First-principles data

Calculations on a 2D slab of GeSb2Te4 (uniaxial strain εyy = +1%, y in-plane and ⊥ shortest lattice vector) with rSCAN (remark: doubtful) yield an ionization potential of 4.7 eV. With DFT (LDA), we obtain for a 2D slab of BiI3 an ionization potential of 6.6 eV.